Computed values

monoclinic hafnium niobium nitride HfNbN2 (C2/m), ordered, space group C2/m by r2SCAN+rVV10 -> calculated bandgap energy 0.00 eV
CdI2-type MgI2 (P-3m1), [1-100]–[11-20] shear strain: +3.38% by rSCAN -> calculated bandgap energy 3.89 eV